DFT results

HSE run on TcIrSi3 (Pbcn), temperature: 300 finished: isotopically pure mean κL at 300 K (HSE06, BTE) = 2.62 W/mK, relative contribution of four-phonon processes to the scattering of heat-carrying modes at 300 K, from the Boltzmann transport equation with HSE06 = 18.0 %, phonon mean free path at which the normalized cumulative κL reaches 0.5 (BTE with HSE06, T = 300 K) = 18.3 nm